Simulation summary

low quartz (SiO₂), native oxygen interstitial complexed with a native oxygen interstitial, charge +1, spin 1/2, about C2 symmetry, nucleus: Si with 4 O at 1.59 to 1.64 Å, 2.82 Å from the atom with the most spin, mean of 2 alike | DD-PBE0 on HSE06 geometries (remark: the isotropic part lacks core polarization) | ²⁹Si isotropic hyperfine coupling constant -1.27 MHz | ²⁹Si dipolar hyperfine coupling T (A∥ = a_iso + 2T) -0.64 MHz
zinc-blende SiGe (F-43m), interstitial Fe, an ordered alloy, charge +1, spin 3/2, about C3v symmetry, nucleus: Si with 4 Ge at 2.40 Å, 4.65 Å from the atom with the most spin, mean of 3 alike | PBEsol on HSE06 geometries (remark: the isotropic part lacks core polarization) | ²⁹Si isotropic hyperfine coupling constant -3.59 MHz | ²⁹Si dipolar hyperfine coupling T (A∥ = a_iso + 2T) -0.60 MHz
diamond cubic Si, substitutional zinc atom complexed with a substitutional zinc atom, charge -1, spin 1/2, about C2h symmetry, nucleus: Si with 3 Si at 2.33 to 2.36 Å and 1 Zn at 2.38 Å, with the most spin, mean of 4 alike | DD-PBE0 on HSE06 geometries (remark: probably depends on the cell's size; the isotropic part lacks core polarization) | ²⁹Si isotropic hyperfine coupling constant -30.6 MHz | ²⁹Si dipolar hyperfine coupling T (A∥ = a_iso + 2T) -11.6 MHz
β-Si₃N₄, manganese atom occupying a silicon lattice site, charge 0, spin 3/2, about Cs symmetry, nucleus: Si with 4 N at 1.72 to 1.74 Å, 3.07 Å from the atom with the most spin | PBEsol on HSE06 geometries (remark: the isotropic part lacks core polarization) | ²⁹Si isotropic hyperfine coupling constant -2.60 MHz | ²⁹Si dipolar hyperfine coupling T (A∥ = a_iso + 2T) -0.55 MHz
4H-SiC (P63mc), interstitial Ti, 4H polytype, charge 0, spin 1, about Cs symmetry, nucleus: Si with 4 C at 1.87 to 1.98 Å and 1 Ti at 2.40 Å, 2.4 Å from the atom with the most spin | HSE06 hybrid DFT (remark: the ground state is unsure; the isotropic part lacks core polarization) | ²⁹Si isotropic hyperfine coupling constant 15.6 MHz | ²⁹Si dipolar hyperfine coupling T (A∥ = a_iso + 2T) -1.00 MHz
wurtzite GaN (P63mc), Si on Ga's site next to a vacancy of Ga, charge -1, spin 1/2, about C1 symmetry, nucleus: Si with 4 N at 1.69 to 1.81 Å, part of the defect, 5.15 Å from the atom with the most spin | HSE06 hybrid DFT (remark: the isotropic part lacks core polarization) | ²⁹Si isotropic hyperfine coupling constant -0.22 MHz | ²⁹Si dipolar hyperfine coupling T (A∥ = a_iso + 2T) -0.12 MHz
sinoite (Si₂N₂O), iron atom occupying a silicon lattice site, charge -1, spin 5/2, about C1 symmetry, nucleus: Si with 1 O at 1.58 Å and 3 N at 1.73 to 1.74 Å, 3.18 Å from the atom with the most spin | DD-PBE0 on HSE06 geometries (remark: the isotropic part lacks core polarization) | ²⁹Si isotropic hyperfine coupling constant -4.70 MHz | ²⁹Si dipolar hyperfine coupling T (A∥ = a_iso + 2T) -0.76 MHz